First-principles data

r2SCAN+rVV10 run on CaNiSr in P21/m finished: formation enthalpy = -0.02 eV per atom
GGA-PBEsol run on beta-NaFeO2-type GeN2Zn finished: density ρ = 6.09 g/cm³, decomposition energy (negative if stable) = -210 meV per atom
r²SCAN run on RuSSe in P213 finished: density ρ = 7.21 g/cm³, decomposition energy (negative if stable) = 18 meV per atom, atomization energy per atom = 4.51 eV per atom
a search for hops corrected in HSE06 (with a learned potential, which alone relaxed some or all structures) run on BaMgO5Tb2 in Immm, ion: H, by: interstitial, directions: 1 finished: Em (H_i, lowest-barrier path, HSE06) = 0.476 eV
B3LYP run on Cu8Sn3TaS12 in P1 finished: computed VBM–CBM gap = 0.40 eV
r²SCAN run on CeGa3Pd2 in P6/mmm finished: density ρ = 8.67 g/cm³, decomposition energy (negative if stable) = 13 meV per atom, N(EF) = 0.53 per eV per atom
an optimally tuned hybrid (PBE-based) run on AgGaS3Zn in Cm finished: SR exact-exchange weight from optimal tuning = 28.5 %, second central moment of the Wannier function used in the tuning procedure = 2.12 Å²
vdW-DF-cx run on MoO4Zr in C2/m finished: total magnetic moment per atom = 0.00 μ_B/atom
r2SCAN+rVV10 run on Zr2Au3 in P4/nmm finished: formation enthalpy = -0.63 eV per atom
r²SCAN run on ErN2Nb in Pnma finished: density ρ = 9.71 g/cm³, decomposition energy (negative if stable) = 47 meV per atom, N(EF) = 0.17 per eV per atom
r²SCAN run on GeIr2Tb2 in C2/c finished: formation enthalpy = -0.97 eV per atom
r2SCAN, averaged at 300 K, over all directions run on KCu2NbS4 in Ama2 finished: direction-averaged hole mass = 1.71 m₀